Computed values

gaseous SiN, name: silicon mononitride
functional: ωB97M-V//ωB97X-D3(BJ)
remark: not checked against measurements
vertical ionization energy: 10.12 eV
vertical electron affinity (VEA): 2.83 eV
anion vertical electron detachment energy (VEDE): 2.85 eV

gaseous Y(OH)3, name: trihydroxoyttrium
functional: B2GP-PLYP-D3(BJ)//ωB97X-D3(BJ)
remark: not checked against measurements
vertical ionization energy: 10.36 eV
AIE: 9.78 eV

gaseous GeH3(iBu), name: isobutylgermane
functional: CCSD(T)//ωB97X-D3(BJ)
remark: not checked against measurements
vertical ionization energy: 10.41 eV
AIE: 9.40 eV

gaseous Ge(NH2)2, name: diamidogermanium
functional: CCSD(T)//ωB97X-D3(BJ)
remark: not checked against measurements
vertical ionization energy: 9.42 eV
AIE: 8.73 eV

gaseous IrCp(CO)(NCMe), name: (acetonitrile)(carbonyl)(cyclopentadienyl)iridium
functional: B2GP-PLYP-D3(BJ)//ωB97X-D3(BJ)
remark: not checked against measurements
vertical ionization energy: 6.27 eV
AIE: 6.17 eV
adiabatic EA (anion relaxes to weakly associated fragments): 0.45 eV
VDE of the anion (dissociated into weakly bound fragments): 2.42 eV

gaseous HfH2F2, name: difluorodihydridohafnium
functional: B2GP-PLYP-D3(BJ)//ωB97X-D3(BJ)
remark: not checked against measurements
vertical ionization energy: 11.30 eV
ionization energy (adiabatic, cation rearranged): 9.27 eV
vertical electron affinity (VEA): 0.10 eV
EA_ad: 0.27 eV
anion vertical electron detachment energy (VEDE): 0.97 eV

gaseous Ir(OMe), name: methoxoiridium
functional: ωB97M-V//ωB97X-D3(BJ)
remark: not checked against measurements; not a one-electron transition, so may not be a spectrum's first strong band
vertical ionization energy: 8.33 eV

gaseous VI, name: vanadium monoiodide
functional: B2GP-PLYP-D3(BJ)//ωB97X-D3(BJ)
remark: not checked against measurements; not a one-electron transition, so may not be a spectrum's first strong band
vertical ionization energy: 7.21 eV

gaseous HfCpF3, name: (cyclopentadienyl)trifluorohafnium
functional: r2SCAN-D4//ωB97X-D3(BJ)
remark: not checked against measurements
vertical ionization energy: 9.66 eV
AIE: 9.16 eV

gaseous SeBr2, name: selenium dibromide
functional: ωB97M-V//ωB97X-D3(BJ)
remark: not checked against measurements
vertical ionization energy: 9.04 eV
AIE: 8.96 eV
vertical electron affinity (VEA): 1.06 eV
EA_ad: 2.45 eV
anion vertical electron detachment energy (VEDE): 3.76 eV

gaseous InH(OMe), name: hydrido(methoxo)indium
functional: PBE0-D3(BJ)//ωB97X-D3(BJ)
remark: not checked against measurements
vertical ionization energy: 7.92 eV
AIE: 7.01 eV
vertical electron affinity (VEA): 1.28 eV
EA_ad: 1.76 eV
anion vertical electron detachment energy (VEDE): 2.05 eV

gaseous HfCp2F2, name: bis(cyclopentadienyl)difluorohafnium
functional: B2GP-PLYP-D3(BJ)//ωB97X-D3(BJ)
remark: not checked against measurements
vertical ionization energy: 8.61 eV
AIE: 8.34 eV

gaseous BBr3(thf), name: tribromo(tetrahydrofuran)boron
functional: ωB97M-V//ωB97X-D3(BJ)
remark: not checked against measurements
vertical ionization energy: 9.35 eV
AIE: 8.86 eV
adiabatic EA (anion relaxes to weakly associated fragments): 0.25 eV
VDE of the anion (dissociated into weakly bound fragments): 1.97 eV

gaseous B(SMe)3, name: tris(methanethiolato)borane
functional: B2GP-PLYP-D3(BJ)//ωB97X-D3(BJ)
remark: not checked against measurements
vertical ionization energy: 8.69 eV
AIE: 8.60 eV

gaseous Sn(iPr)(NMe2), name: (dimethylamido)(isopropyl)tin
functional: B2GP-PLYP-D3(BJ)//ωB97X-D3(BJ)
remark: not checked against measurements
vertical ionization energy: 7.55 eV
AIE: 7.16 eV
vertical electron affinity (VEA): 0.24 eV
EA_ad: 0.50 eV
anion vertical electron detachment energy (VEDE): 0.78 eV

gaseous WO2, name: tungsten dioxide
functional: B2GP-PLYP-D3(BJ)//ωB97X-D3(BJ)
remark: not checked against measurements
vertical ionization energy: 8.66 eV
AIE: 8.59 eV
vertical electron affinity (VEA): 1.84 eV